Computed values

Formula	Symmetry	System	Functional	Remark	Result
MgCu2SiSe4	Pmn21	W substituting for Si, 1 in 4	r2SCAN+D3(BJ)	doubtful: it includes the strain energy of another functional's geometry	substitution energy 2.16 eV
tetragonal Ni2AuIn	P4/mmm	-	PBEsol	doubtful: the average over energy may be far from the value at the Fermi level itself, and can even change the other way	DOS within ~0.4 eV of E_F 0.581 states/eV per atom